Simulation summary

Within r2SCAN+rVV10, monoclinic (P21/c) ZrO2 with Sn on 6.25% of the cation sites (clamped to the polar phase's (001) plane at +2% biaxial strain, in its own lowest orientation, one quasi-random Zr30Sn2O64 cell) is found to have a mean Sn charge state from Bader partitioning, positive for electron loss of 2.60 e, a mean Zr charge state from Bader partitioning, positive for electron loss of 2.69 e and a mean O charge state from Bader partitioning, positive for electron loss of -1.34 e.